Computed values

thermal ALD of IrSi on Si-terminated IrSi(011) (axes b < a < c) from Ir(CH2CHCH2)3, then SiH2Cl2, doses: 10 Pa for 2 s then 100 Pa for 10 s, with 5 s purges / a mean-field microkinetic model on RPBE//rev-vdW-DF2 (worse than guessing on published processes) (remark: this model missed its lab check; growth from the precursor alone may be false; the model has no sink for the precursor's carbon, so any that stays limits growth; no growth of IrSi; that may be false, as this functional puts deposition too far uphill; not yet steady) / net Ir growth per cycle (300 °C): 0.00 atoms/nm² / net Si growth per cycle (300 °C): 0.0050 atoms/nm² / net Ir growth per cycle (400 °C): 0.00 atoms/nm² / net Si growth per cycle (400 °C): 0.00 atoms/nm²
Si(001)-(2×1):H surface, apart from the reacting sites, reaction PH2C(CH3)3(g) → PHC(CH3)3* + H* (dissociative adsorption) at neighbouring atoms of two dimers in one row (bare Si and bare Si), 2.36 nm² surface cell / RPBE//r²SCAN+rVV10 (remark: r2SCAN+rVV10 missed its lab check on barriers) / activation barrier (from the adsorbed state): 0.07 eV / transition-state energy (relative to the separated reactants): -0.66 eV / reverse barrier: 1.14 eV
dissociation of InCl2(NH3) into InCl(NH3) and Cl in the gas phase / CCSD(T)//ωB97X-D3(BJ) (remark: not checked against measurements) / bond dissociation energy at 0 K: 2.24 eV
CH3CH2CH adsorbed on Si-terminated PtSi(011) (axes b < a < c) / optB88-vdW//rev-vdW-DF2 (remark: the same calculation in rev-vdW-DF2 missed its lab check) / formation energy (against CH4(g) and H2(g)): 2.00 eV
WSi2 (tungsten silicide) (space group I4/mmm), Cl_i / PBEsol + defect scattering theory (remark: not checked against measurements; only the initial slope, as a whole at.% may add far less) / residual resistivity in the dilute limit (averaged over directions): 48.1 μΩ cm per at.%
pristine am-InGaZnO4 surface, Cl atom (bonded to Ta, and to Ga of the surface) of intact adsorbed TaCl5, θ = 0.86 nm⁻² / r²SCAN ΔSCF on r²SCAN+rVV10 geometries (remark: not checked against measurements; one small patch, and a learned potential made the glass; partly dissociated, with a bond stretched by over 18%; a bond of the surface opens) / core-level Cl 2p3/2 binding-energy shift (relative to Cl bonded to Ta in gaseous TaCl5, 2.32 Å from its heavy neighbour): -0.10 eV / initial-state part of the Cl 2p3/2 shift (relative to Cl bonded to Ta in gaseous TaCl5, 2.32 Å from its heavy neighbour): 0.73 eV / final-state (screening) part of the Cl 2p3/2 shift (relative to Cl bonded to Ta in gaseous TaCl5, 2.32 Å from its heavy neighbour): -0.83 eV
HCO(ads) → CH(ads) + O(ads) on IrAl(110) with mixed Al/Ir termination / rev-vdW-DF2 (remark: not checked against measurements) / reaction energy (each species adsorbed separately): 0.03 eV
amorphous Al2O3 with an amorphous ZrO2 overlayer, Al atom (bonded to 5 O at 1.79 to 2.04 Å; 1.7 Å from the defect's centre; 2.0 Å into the amorphous Al2O3 from the interface) at an O vacancy (charge +2; 0.3 Å into the amorphous Al2O3 from the interface) in a stack / PBEsol ΔSCF on HSE06 geometries (remark: atoms' shifts narrowly missed their lab check; one small model of the interface; includes a wider rearrangement of the stack; atoms move off their sites; the defect has rebonded away from its first site; the frozen core made Al's shifts 12% off in test molecules) / final-state (screening) part of the Al 2p shift (relative to the same atom without the defect): -0.01 eV
α-germanium(II) selenide, C_Se / DD-RSH-CAM (remark: may be too deep; a charge may not be stable) / transition level above valence band (-1/-2): 0.37 eV / transition level below conduction band (-1/-2): 0.92 eV
bare TiN(100), bis(ethylcyclopentadienyl)ruthenium adsorbed on a full inhibitor layer of 1-hexyne (bound by BuCCH → C6H9* + ½ H2; 5.6 per nm²), less one molecule per cell,, 1.78 nm² cell / r²SCAN+rVV10 (remark: not checked against measurements; its electronic state is in doubt) / molecular adsorption energy (negative if bound): -0.70 eV
N dangling bond (backed by three Ga) with S in place of the N near the interface of Al2O3 on Al0.25Ga0.75N(0001), Al2O3/Al0.25Ga0.75N interface 2, nitrogen-polar (000-1) orientation of the Al0.25Ga0.75N, 1.2 Å into the Al0.25Ga0.75N / HISS (remark: one site in one model; shallow levels aren't counted) / stable charge across the gap of Al0.25Ga0.75N: 0.00 e
second transition state in the aqueous cleavage of the Si-Si bond of Si(SiH3)2(OH)-SiH3 (a cluster model of silicon) by HO2⁻ (keeping its O-O bond), 3 further explicit waters, etchant at 1 mol/L, associative path; at this point: Si-Si breaks / B3LYP-D4/C-PCM / Si-Si distance (bond to the leaving group): 3.728 Å / magnitude of the imaginary frequency: 37 cm-1
Sc in place of Al paired with Sc in place of Al at the 180° domain wall on (21-30) in wurtzite AlN, an IDB* with a kink every 2½ cells, whose step moves those kinks, charge 0, defect at (0.333, 0.667, 0) and (-0.333, 0.333, -0.5) of the non-polar parent's cell, one defect per 82 Å² of wall / HSE06 on r²SCAN+rVV10 geometries (remark: not checked against measurements) / highest overall climb for the wall to pass the defect (easier direction): 1.215 eV / highest overall climb for the wall to pass the defect (harder direction): 1.215 eV / barrier for the same area of wall without the defect: 1.011 eV
*COH → *CO + *H on CoSi2(111) (Si-terminated) / RPBE//rev-vdW-DF2 / activation barrier from the adsorbed reactant: 0.59 eV
bare (001) face of GaAs with the β-type centered (4×4) reconstruction, reaction H2(g) → H* + H* (dissociative adsorption) at the two atoms of one dimer (bare As and bare As), dimer in the middle position of its block, in-plane cell area 1.28 nm² / rev-vdW-DF2//r²SCAN+rVV10 (remark: not checked against measurements) / adsorption energy before reaction (negative if bound): -0.03 eV
missing O atom with S added, near the boundary of amorphous HfO2 on amorphous InGaZnO4, d_int = 0.8 Å (in a-InGaZnO4, from interface #1) / TASK (remark: one site in one model; one charge is only metastable; the glass itself may hold the carrier; includes a wider rearrangement of the stack; the same calculation in HSE06 missed its lab check) / transition level above valence band of amorphous InGaZnO4 (+2/+1): 2.55 eV
cubic Y2O3 (space group Ia-3), C on O's site, with the pure elements as reservoirs / HSE06 hybrid DFT (remark: not checked against measurements) / formation energy with Fermi level at valence band top (charge -2): 16.85 eV
thiophene adsorbed on hydroxylated anatase TiO2(001), with 4.7 terminal OH per nm², adsorbed as the whole molecule, 0.78 per square nanometre / r²SCAN+rVV10 (remark: the real surface's reconstruction is left out) / shortest hydrogen bond (O-H···S, from the surface's H to the acceptor): 2.41 Å
the gas-phase dissociative electron attachment e⁻ + ZrF3(NMe2) → ZrF3 + NMe2⁻ / r²SCAN-D4//ωB97X-D3(BJ) (remark: not checked against measurements) / thermochemical threshold energy at 0 K: 3.28 eV
amorphous InGaZnO_x (In/Ga/Zn molar ratio 1/1/4), O atom (bonded to 1 Ga and 3 Zn; 2.85 Å from the defect) at an O vacancy holding one H (charge -1; as H on metal; the missing O was bonded to 1 Ga and 2 Zn; nearest metals Zn at 1.6 Å, Zn at 1.7 Å, Zn at 2.1 Å, Zn at 2.2 Å and Zn at 3.3 Å) / r2SCAN meta-GGA (remark: such values missed their lab check; a learned potential made the glass; it may ionize in a larger cell; metals trap two of the electrons, and in HSE06 such forms are almost never as stable as charge +1; includes a lasting rearrangement of the glass) / quadrupole coupling C_Q of ¹⁷O: 2.39 MHz / field-gradient asymmetry η: 0.67
(0001) surface of fluorinated α-Al2O3, 15.3 bridging fluorine atoms per nm², with a further 2.9 HF per nm² adsorbed, removal of one surface atom as AlF3(g), 1.37 nm² surface cell / rev-vdW-DF2//r²SCAN+rVV10 (remark: not checked against measurements; a rebuilt layer, which a real surface needn't reach; an upper bound) / removal energy (at the easiest site found, with any ligands taken from the surface): 3.02 eV
ThCr2Si2-type SrPd2Sb2, r²SCAN geometry / LAK / ballistic conductance per area (across the (001) plane): 0.565 ×10¹⁵ S/m² / ballistic conductance per area (across the (100) plane): 0.441 ×10¹⁵ S/m² / ballistic conductance per area (across the (110) plane): 0.433 ×10¹⁵ S/m² / ballistic conductance per area (across the (101) plane): 0.465 ×10¹⁵ S/m² / ballistic conductance per area (across the (111) plane): 0.447 ×10¹⁵ S/m²
reaction Zr(cyclo[CCHCHCHCH])* → Zr* + cyclo[CCHCHCHCH]* on Si-terminated ZrSi2(021) (axes c < a < b) / RPBE//rev-vdW-DF2 (remark: this method puts whole depositions too far uphill) / reaction energy (each species adsorbed separately): 1.01 eV
Cu_Ni substitutional defect in amorphous Ni50Zr50, mean across local environments, one per site / RPBE on r²SCAN geometries (remark: not checked against measurements; a learned potential made the glass; only 1 site gave a value; sites were chosen for an easy hop of the host's atom) / binding energy to a neighbouring Ni vacancy (positive if they attract): -0.02 eV / barrier to hop into a neighbouring Ni vacancy: 0.53 eV